According to LDA, Ba substituting for Sr (8-fold site) in β-Sr2SiO4 (P21/c) (1 in 8) (remark: doubtful: it includes the strain energy of another functional's geometry) has a ΔE_sub of 0.59 eV.
At the MACE-MPA-0 (machine-learned potential) level, In at the Al position (In_Al) in Fe2CoAl4 (#139) (1 in 16) shows a ΔE_sub of 1.56 eV.
At the r²SCAN+D4 level, Cu substituting for Si in Mg2SiO4 (Fd-3m) (1 in 8) shows a ΔE_sub of 10.05 eV.
According to MS-PBEl, Li at the Zn position (Li_Zn) in UNi4Zn (#216) (1 in 4) (remark: doubtful: it includes the strain energy of another functional's geometry) has a ΔE_sub of 0.45 eV.
According to PBEsol, Cu at the Ru position (Cu_Ru) in FeSi-type RuGe (1 in 16) has a ΔE_sub of 0.61 eV.
According to PET-OMAD-S (machine-learned potential), Ta at the Zr position (Ta_Zr) (site 1 of 2) in Zr3Ir2NiZnAl2 (#8) (1 in 9) has a ΔE_sub of 0.84 eV.
According to r²SCAN+rVV10, Sn at the Cd position (Sn_Cd) in Cu2CdGeTe4 (#121) (1 in 5) (remark: doubtful: it includes the strain energy of another functional's geometry) has a ΔE_sub of 1.28 eV.
According to r²SCAN, Au at the Co position (Au_Co) (6-fold site) in Hf4Co7Si6 (#229) (1 in 14) has a ΔE_sub of 1.07 eV.
According to vdW-DF2, Sb at the Sn position (Sb_Sn) (5-fold site) in Ba2Pd4AuSn3 (#21) (1 in 9) (remark: doubtful: it includes the strain energy of another functional's geometry) has a ΔE_sub of -0.10 eV.
According to r²SCAN, Mn at the Ti position (Mn_Ti) in Heusler TiCo2Al (1 in 8) has a ΔE_sub of 0.82 eV.
At the LDA level, C at the Si position (C_Si) in Sr2AgGeSi2 (#69) (1 in 8) (remark: doubtful: it includes the strain energy of another functional's geometry) shows a ΔE_sub of 2.58 eV.
According to r²SCAN+D3(BJ), Ge at the As position (Ge_As) in AsSBr (#11) (1 in 8) (remark: doubtful: a missing or small moment may come from starting with too little spin, or none) has a ΔE_sub of 0.07 eV.
According to PBEsol+D3(BJ), Sb at the As position (Sb_As) (site 3 of 4) in ordered In0.5Ga2.5NAs2 (#6) (1 in 8) (remark: doubtful: it includes the strain energy of another functional's geometry) has a ΔE_sub of 0.73 eV.
According to PBEsol, Ir at the Ti position (Ir_Ti) in NiAs-type titanium monoselenide (1 in 18) has a ΔE_sub of 3.55 eV.
At the r²SCAN+D3(BJ) level, Bi at the Pt position (Bi_Pt) (site 2 of 2) in VPt3Te8 (#164) (1 in 9) shows a ΔE_sub of 1.80 eV.
At the HSE06 level, F at the O position (F_O) in LaLuCu2O2Se2 (#99) (1 in 8) (remark: doubtful: it includes the strain energy of another functional's geometry) shows a ΔE_sub of 1.14 eV.
According to PBEsol, Te substituting for Sb (next to 4 Al) in In2Al3As3Sb2 (Imm2) (1 in 10) (remark: doubtful) has a ΔE_sub of 0.05 eV.
According to PBEsol, Cs substituting for Rb (site 1 of 2) in Rb2Mo3As3 (P-6m2) (1 in 8) has a ΔE_sub of -0.12 eV.
At the HSE06 level, Ag at the Bi position (Ag_Bi) in Zr6BiSb (#200) (1 in 4) shows a ΔE_sub of 1.05 eV.
According to r²SCAN, Sc at the W position (Sc_W) in CaWO4 (calcium tungsten oxide) (#88) (1 in 8) has a ΔE_sub of 5.00 eV.
At the N12 level, Pb substituting for Cu (site 1 of 2) in Cu4Ga3AlO8 (P2/m) (1 in 8) (remark: doubtful: it includes the strain energy of another functional's geometry) shows a ΔE_sub of 1.49 eV.
At the SCAN+rVV10 level, Re at the W position (Re_W) (6-fold site) in HfW2 (#194) (1 in 24) (remark: doubtful: it includes the strain energy of another functional's geometry) shows a ΔE_sub of -0.75 eV.
According to r²SCAN+rVV10, Co substituting for Cu in CuBS2 (I-42d) (1 in 8) (remark: doubtful: the run may have ended in a false, metastable or unconverged electronic or spin state) has a ΔE_sub of 0.79 eV.
At the PBEsol level, Cd substituting for Sc (site 2 of 2) in Sc2PbHfO6 (R3) (1 in 8) shows a ΔE_sub of 7.44 eV.